1. HfPtAu2 (Pmmn): r2SCAN meta-GGA principal component of the electric field gradient at the gold site -5.37 ×10²¹ V/m², η$_{Q}$(Au) 0.27, size of the Au NMR quadrupolar coupling C$_{Q}$ 71.0 MHz, Au NQR frequency ν$_{NQR}$ (highest line) 35.9 MHz
2. monoclinic FeCr$_{4}$ (C2/m, #12): r2SCAN meta-GGA principal component of the electric field gradient at the iron site 0.16 ×10²¹ V/m², η$_{Q}$(Fe) 0.66
3. Sc2Pt2CuZn (Ibam): r2SCAN meta-GGA principal component of the electric field gradient at the platinum site -8.94 ×10²¹ V/m², η$_{Q}$(Pt) 0.24
4. Sc2Pt2Ga (Immm): r2SCAN meta-GGA principal component of the electric field gradient at the platinum site 32.3 ×10²¹ V/m², η$_{Q}$(Pt) 0.27
5. orthorhombic IrTaY (Imma, #74): r2SCAN meta-GGA principal component of the electric field gradient at the iridium site -8.72 ×10²¹ V/m², η$_{Q}$(Ir) 0.53, size of the Ir NMR quadrupolar coupling C$_{Q}$ 172 MHz, Ir NQR frequency ν$_{NQR}$ (highest line) 89.9 MHz
6. stannite-type SnHgCu$_{2}$Te$_{4}$: r²SCAN+rVV10 principal component of the electric field gradient at the mercury site -1.77 ×10²¹ V/m², η$_{Q}$(Hg) 0.00
7. monoclinic IrNa$_{2}$Rb$_{2}$O$_{4}$ (P2$_{1}$/c, #14): r2SCAN meta-GGA principal component of the electric field gradient at the iridium site 53.1 ×10²¹ V/m², η$_{Q}$(Ir) 0.11, size of the Ir NMR quadrupolar coupling C$_{Q}$ 1047 MHz, Ir NQR frequency ν$_{NQR}$ (highest line) 525 MHz
8. tetragonal AuPt$_{2}$Zr$_{2}$ (P4/mbm, #127): r2SCAN meta-GGA principal component of the electric field gradient at the gold site 23.3 ×10²¹ V/m², η$_{Q}$(Au) 0.00, size of the Au NMR quadrupolar coupling C$_{Q}$ 308 MHz, Au NQR frequency ν$_{NQR}$ (highest line) 154 MHz
9. tetragonal Pt$_{2}$CrNb (P4/mmm, #123): r2SCAN meta-GGA principal component of the electric field gradient at the platinum site -3.01 ×10²¹ V/m², η$_{Q}$(Pt) 0.34
10. orthorhombic Zn$_{3}$Ir$_{2}$Ca (Cmcm, #63): r2SCAN meta-GGA principal component of the electric field gradient at the iridium site -38.1 ×10²¹ V/m², η$_{Q}$(Ir) 0.27
11. Ag3Au3Al2 (P-62m): r2SCAN meta-GGA principal component of the electric field gradient at the gold site -10.8 ×10²¹ V/m², η$_{Q}$(Au) 0.72, size of the Au NMR quadrupolar coupling C$_{Q}$ 143 MHz, Au NQR frequency ν$_{NQR}$ (highest line) 77.5 MHz
12. tetragonal Ga$_{2}$Pt$_{4}$Ba (P4$_{2}$/mnm, #136): r2SCAN meta-GGA principal component of the electric field gradient at the platinum site -11.8 ×10²¹ V/m², η$_{Q}$(Pt) 0.63